α-cristobalite SiO$_{2}$(101) slab with single (Q3) silanols at a coverage of 4.9 nm⁻², C atom (in C9H24N3Zr; bonded to 2 H, N and C; one of 3 alike) of the adsorbed product of the step O-H* + Zr(NEtMe)4 → O-Zr(NEtMe)3* + HNEtMe, surface concentration Γ = 0.61 nm⁻² | r2SCAN on r2SCAN+rVV10 geometries (remark: the product may have lower forms) | Q$_{Bader}$ of C (ground state): 0.41 e | atoms-in-molecules (AIM) charge on C with the core vacancy present and its charge counted: -0.73 e | Bader electrons gained by the adsorbate upon core-hole creation (overestimates the charge transfer): 0.08 | range of initial-state C 1s core-level shifts among like atoms (max − min): 0.24 eV